First-principles data

La2FeSn2 (space group C2/m) by r2SCAN -> heat of formation -0.59 eV per atom
CaB4Se7 (space group Pmn21) by r2SCAN -> heat of formation -0.48 eV per atom
Cr2Rh3Ir3 (space group Pmmm) by r2SCAN -> heat of formation -0.20 eV per atom
K2CeHgS4 (space group P2/m) by r2SCAN+rVV10 -> heat of formation -1.39 eV per atom
Sr5Au2Zn (space group I4/mcm) by r2SCAN -> heat of formation -0.49 eV per atom
K2NaBiO4 (space group I-4) by r2SCAN -> heat of formation -1.40 eV per atom
LaMgIn2 (space group Cmcm) by r2SCAN -> heat of formation -0.51 eV per atom
C14H15N3OS2 (space group P-1) by r2SCAN+rVV10 -> heat of formation -0.10 eV per atom
PbAl2Si2O8 (space group C2/c) by r2SCAN -> heat of formation -2.90 eV per atom
Zr2WPd (space group P4/mmm) by r2SCAN -> heat of formation -0.30 eV per atom
Ca4MgAl3 (space group Pbcm) by r2SCAN -> heat of formation -0.24 eV per atom
C3H4BN2Cl3 (space group P-1) by r2SCAN+rVV10 -> heat of formation -0.51 eV per atom
CaLa7Y4 (space group P-1) by r2SCAN -> heat of formation 0.02 eV per atom
Ba3TmRu2O9 (space group P63/mmc) by r2SCAN -> heat of formation -2.55 eV per atom
La2Pd4Al3Sn (space group P-4m2) by r2SCAN -> heat of formation -0.88 eV per atom
SmPuN2Br (space group P21/m) by r2SCAN -> heat of formation -1.76 eV per atom
Zr8Pt3Ag (space group P4/mmm) by r2SCAN -> heat of formation -0.60 eV per atom
HfZrGe4 (space group Amm2) by r2SCAN -> heat of formation -0.55 eV per atom
Ba5Al9 (space group R-3m) by r2SCAN -> heat of formation -0.28 eV per atom
Sc3Hf2Zn3 (space group Immm) by r2SCAN -> heat of formation -0.27 eV per atom
TaNb14Pd (space group Cmmm) by r2SCAN -> heat of formation -0.04 eV per atom
Cu2HfSe2S (space group C2/m) by r2SCAN -> heat of formation -0.91 eV per atom
Rb2HgPtBr6 (space group Fm-3m) by r2SCAN+rVV10 -> heat of formation -1.04 eV per atom
TaPd6In (space group P4/mmm) by r2SCAN -> heat of formation -0.54 eV per atom